DFT results

compound & case & functional & Wiberg bond order from Cr to the ligand's alcohol O & minimum Cr–water Wiberg bond order & maximum Cr–OH₂ Wiberg bond index \\
\hline
[Cr(C2H7NO)(H2O)5]3+ (solvent: water) & octahedral, quartet, ligand bound by 1 alcohol O, protonated at amine N; ligand, in any protonation state: ethanolamine & ωB97M-V/SMD//B3LYP-D4 with no outer waters & 0.71 & 0.26 & 0.33 \\